PET-MAD-S 1.6 (machine-learned potential) gives YZr3C2S2 (11-20) [P3m1] (6.9 Å slab) a γ_surf of 2.11 J/m2.
DD-RSH-CAM predicts that S substituting for O (site 4 of 5) in alpha-SrSiO3 [C2/c] (1 in 18) has a computed largest Eg near the Fermi energy of 7.654 eV and a computed HOMO-LUMO gap of 7.654 eV.
rVV10 gives Nb-site Al (AlNb) (site 1 of 2) in niobium diselenide [P63/mmc] (1 of 12 replaced) a substitution energy E_sub of 1.10 eV.
HSE06 hybrid DFT gives the (100) surface of Fe3Co [P4/nmm] (5.6 Å film) a near-Fermi-level density of states (DOS, window half-width ≈ 0.2 eV) of 0.295 states/eV per atom, a spin polarization near the Fermi level of -7.17 % and a highest spin moment of any atom of 3.335 Bohr magnetons.
r2SCAN+SOC predicts that the (100) surface of Sc5Bi4Se [I4/mmm] (8.3 Å film) has a work function Φ of 3.78 eV.
r2SCAN meta-GGA predicts that vanadium-site Ti (Ti_V) (next to 4 Mo, 4 Pd and 6 V) in V3Mo2Pd [P4/mmm] (1 of 12 replaced) has a substitution energy E_sub of -0.67 eV.
r2SCAN meta-GGA gives ZrVI6 [P-31m] (remark: not the ground state) a highest spin moment of any atom of 2.647 Bohr magnetons.
DFT (PBEsol) predicts that C substituting for N (site 3 of 7) in Sc4In3N7 [Imm2] (1 in 14) has a substitution energy E_sub of 3.69 eV.
r2SCAN-L predicts that a neutral C vacancy defect (VC) (site 1 of 2) in ordered Ta0.5Nb0.5C [R3m] (28 atoms per supercell, pure elements as reference) (remark: doubtful: it includes the strain energy of another functional's geometry) has a formation energy E_f of 1.95 eV.
DFT-LDA gives SrNiCuSi (11-20) [R3m] (4.0 Å slab) a near-Fermi-level density of states (DOS, window half-width ≈ 0.2 eV) of 0.958 states/eV per atom.
MACE-MPA-0 (machine-learned potential) gives a neutral Ni vacancy defect (VNi) in PdNi3GeSi3 [R3] (32 atoms per supercell, pure elements as reference) a formation energy E_f of 0.98 eV.
HSE06 hybrid DFT gives Si-site Mg (MgSi) in tribarium silicate [I4/mcm] (1 of 4 replaced) a total magnetic moment per cell of 2 Bohr magnetons and a highest spin moment of any atom of 0.277 Bohr magnetons.